First-principles data

[r²SCAN with half a core hole] a-InGaZnO4 (cooling rate 270 K/ps), O atom (neighbours Ga at 1.84 Å (which has 4 O), In at 2.05 Å (4 O), In at 2.20 Å (6 O)), defect-free, quenched sample 2, 1 eV broadening, energy scale calibrated to ZnO's measured peak (remark: not checked against measurements; a learned potential made the glass): peak cross-section of the O K-edge absorption (1st of 3 peaks) = 1.04 Mb, peak cross-section of the O K-edge absorption (2nd of 3 peaks) = 1.01 Mb, peak cross-section of the O K-edge absorption (3rd of 3 peaks) = 0.44 Mb
[ωB97M-V//r²SCAN+rVV10] H-covered InP(001)-2×2, reaction Ga(C2H5)3(g) + H* → Ga(C2H5)2* + C2H6(g) (exchange with a surface group; the molecule's C atom bonds to the surface group's H atom, and the rest of the molecule stays on the surface) at a surface P atom, one H on each dimer, 1.39 nm² cell (remark: not checked against measurements): activation barrier (from the adsorbed state) = 1.23 eV, transition-state energy (relative to the separated reactants) = -0.09 eV, reverse barrier (from the adsorbed products) = 1.39 eV